{"formula": "Mg5RhAg", "sg": "P4/mmm, no. 123", "xc": "PBEsol+DMFT", "largest lasting moment of a d shell in the paramagnet [μB]": 0.032, "largest instantaneous moment of a d shell [μB]": 0.851, "mass enhancement of the quasiparticles": 1.013}
{"formula": "Sc3RuIr2Al3", "sg": "P-62m", "case": "-3.6% uniaxial strain along [0001]", "xc": "PBEsol+DMFT", "largest lasting moment of a d shell in the paramagnet [μB]": 0.090, "largest instantaneous moment of a d shell [μB]": 1.407, "mass enhancement of the quasiparticles": 1.018}
{"formula": "LaPd4Ga", "sg": "Cmmm, no. 65", "xc": "PBEsol+DMFT", "largest lasting moment of a d shell in the paramagnet [μB]": 0.021, "largest instantaneous moment of a d shell [μB]": 0.710, "mass enhancement of the quasiparticles": 1.017}
{"formula": "SrMnBi2", "sg": "I-4m2, no. 119", "xc": "PBEsol+DMFT", "largest lasting moment of a d shell in the paramagnet [μB]": 4.655, "largest instantaneous moment of a d shell [μB]": 4.696}
{"formula": "SrRuTeO6", "sg": "P312, no. 149", "case": "-2.25% biaxial strain in the (0001) plane", "xc": "PBEsol+DMFT", "largest lasting moment of a d shell in the paramagnet [μB]": 1.711, "largest instantaneous moment of a d shell [μB]": 2.062}
{"formula": "CoPt2Zn", "sg": "P4mm, no. 99", "xc": "PBEsol+DMFT", "largest lasting moment of a d shell in the paramagnet [μB]": 1.255, "largest instantaneous moment of a d shell [μB]": 1.697, "mass enhancement of the quasiparticles": 3.377}
{"formula": "TiMnTe4", "sg": "C2/m", "case": "at 8 GPa", "xc": "PBEsol+DMFT", "largest lasting moment of a d shell in the paramagnet [μB]": 3.038, "largest instantaneous moment of a d shell [μB]": 3.289}
{"formula": "NiCuPTe2", "sg": "Cmc21", "case": "on the lattice of PtCuPTe2", "xc": "PBEsol+DMFT", "largest lasting moment of a d shell in the paramagnet [μB]": 0.080, "largest instantaneous moment of a d shell [μB]": 1.046, "mass enhancement of the quasiparticles": 1.107}